DFT results

When the (112̄0) ordered Ta₀.₅Nb₀.₅P surface (P6̄m2) (t_film = 9.9 Å) is calculated with GGA-PBE, the vacuum work function is 4.03 eV.